Simulation summary

According to HSE06+D3(BJ), trigonal Pt$_{2}$PdTe$_{6}$ (P-31m) has an average DOS within approximately ±0.4 eV of the Fermi level of 0.292 states/eV per atom.
At the OFR2 level, a neutral missing In atom (next to 3 Ca, 6 In and 3 Pd) in monoclinic CaPdIn$_{4}$ (P2$_{1}$/m) (24-atom host supercell) shows an average DOS within approximately ±0.4 eV of the Fermi level of 0.438 states/eV per atom.
At the v2-sregTM level, Ta replacing W in trigonal Nb$_{5}$WC$_{3}$ (P3m1) (sublattice concentration 1/4) shows an average DOS within approximately ±0.4 eV of the Fermi level of 0.426 states/eV per atom.
According to DFT-HSE06, Al replacing Si in tetragonal Y$_{3}$Si$_{2}$ (P4/mbm) (dopant: Al, 6.25%) has an average DOS within approximately ±0.4 eV of the Fermi level of 0.614 states/eV per atom.